First-principles data

At the r²SCAN level, Mn3InC (Pm-3m) (remark: the magnetic order is undecided) shows a highest magnetic moment on any atom of 3.19 μB, a saturation magnetic polarisation J$_s$ of 0.00 T, a magnitude of the spin polarization at the Fermi level of 0.00 % and a ferromagnetic stabilization energy relative to the lowest competing magnetic order of -0.8 meV per magnetic atom.

At the r²SCAN level, TiCrC$_2$ (titanium chromium carbide) (P2$_1$/m, #11) (remark: the magnetic order is undecided) shows a highest magnetic moment on any atom of 1.69 μB, a saturation magnetic polarisation J$_s$ of 0.00 T, a magnitude of the spin polarization at the Fermi level of 0.00 % and a ferromagnetic stabilization energy relative to the lowest competing magnetic order of -2 meV per magnetic atom.

At the r²SCAN level, Mn$_{12}$In$_4$B$_3$ (manganese indium boride) (Im$\bar{3}$m, #229) shows a highest magnetic moment on any atom of 3.35 μB, a saturation magnetic polarisation J$_s$ of 1.72 T, a magnitude of the spin polarization at the Fermi level of 33 % and a ferromagnetic stabilization energy relative to the lowest competing magnetic order of 33 meV per magnetic atom.

At the r²SCAN level, Ti$_{20}$Ga$_7$Sn$_8$ intermetallic (C2/m, #12) (remark: the magnetic order is undecided) shows a highest magnetic moment on any atom of 0.60 μB, a saturation magnetic polarisation J$_s$ of 0.13 T, a magnitude of the spin polarization at the Fermi level of 9 % and a ferromagnetic stabilization energy relative to the lowest competing magnetic order of 3 meV per magnetic atom.

At the r²SCAN level, Mg$_2$Ni$_3$Pt intermetallic (P6$_3$/mmc, #194) (remark: the magnetic order is undecided) shows a highest magnetic moment on any atom of 0.28 μB, a saturation magnetic polarisation J$_s$ of 0.11 T, a magnitude of the spin polarization at the Fermi level of 34 % and a ferromagnetic stabilization energy relative to the lowest competing magnetic order of 4 meV per magnetic atom.

At the r²SCAN level, GaIr$_2$O$_6$ (gallium iridium oxide) (P321, #150) (remark: the magnetic order is undecided) shows a highest magnetic moment on any atom of 0.54 μB, a saturation magnetic polarisation J$_s$ of 0.00 T, a magnitude of the spin polarization at the Fermi level of 0.00 % and a ferromagnetic stabilization energy relative to the lowest competing magnetic order of -2 meV per magnetic atom.

At the r²SCAN level, Ti3Ge (I-4) (remark: the magnetic order is undecided) shows a highest magnetic moment on any atom of 0.39 μB, a saturation magnetic polarisation J$_s$ of 0.00 T, a magnitude of the spin polarization at the Fermi level of 0.00 % and a ferromagnetic stabilization energy relative to the lowest competing magnetic order of -3 meV per magnetic atom.

At the r²SCAN level, potassium osmate (I4/mmm, #139) (remark: the magnetic order is undecided) shows a highest magnetic moment on any atom of 0.44 μB, a saturation magnetic polarisation J$_s$ of 0.15 T, a magnitude of the spin polarization at the Fermi level of 73 % and a ferromagnetic stabilization energy relative to the lowest competing magnetic order of 0.0 meV per magnetic atom.

At the r²SCAN level, LiCa$_3$PtO$_6$ (lithium calcium platinum oxide) (R$\bar{3}$c, #167) shows a highest magnetic moment on any atom of 0.32 μB, a saturation magnetic polarisation J$_s$ of 0.09 T, a magnitude of the spin polarization at the Fermi level of 90 % and a ferromagnetic stabilization energy relative to the lowest competing magnetic order of 17.4 meV per magnetic atom.

At the r2SCAN+U level, KNi$_2$Al$_2$SbSi$_2$O$_{12}$ (C2, #5) shows a highest magnetic moment on any atom of 1.70 μB, a saturation magnetic polarisation J$_s$ of 0.00 T and a ferromagnetic stabilization energy relative to the lowest competing magnetic order of -1 meV per magnetic atom.

At the r²SCAN level, TcSn$_{16}$Ge$_8$Si$_7$ (P$\bar{4}$, #81) shows a highest magnetic moment on any atom of 1.13 μB and a saturation magnetic polarisation J$_s$ of 0.00 T.

According to r²SCAN, NbFeSn (F-43m) has a highest magnetic moment on any atom of 1.80 μB, a saturation magnetic polarisation J$_s$ of 0.21 T, a magnitude of the spin polarization at the Fermi level of 100 % and a ferromagnetic stabilization energy relative to the lowest competing magnetic order of 14 meV per magnetic atom.

According to r²SCAN, Co2IrPt (Cmcm) has a highest magnetic moment on any atom of 2.17 μB, a saturation magnetic polarisation J$_s$ of 1.20 T, a magnitude of the spin polarization at the Fermi level of 17 % and a ferromagnetic stabilization energy relative to the lowest competing magnetic order of 68 meV per magnetic atom.

At the r2SCAN+rVV10 level, triclinic GdGe15Te31I (#1) (remark: the magnetic order is undecided) shows a highest magnetic moment on any atom of 7.03 μB, a saturation magnetic polarisation J$_s$ of 0.05 T and a ferromagnetic stabilization energy relative to the lowest competing magnetic order of 0.0 meV per magnetic atom.

At the r²SCAN level, UPt$_5$ intermetallic (F$\bar{4}$3m, #216) (remark: the magnetic order is undecided) shows a highest magnetic moment on any atom of 1.62 μB, a saturation magnetic polarisation J$_s$ of 0.14 T and a magnitude of the spin polarization at the Fermi level of 4 %.

According to r2SCAN+rVV10, TaMoTe2S2 (P-3m1) (remark: the magnetic order is undecided) has a highest magnetic moment on any atom of 0.31 μB, a saturation magnetic polarisation J$_s$ of 0.06 T, a magnitude of the spin polarization at the Fermi level of 41 % and a ferromagnetic stabilization energy relative to the lowest competing magnetic order of 0.0 meV per magnetic atom.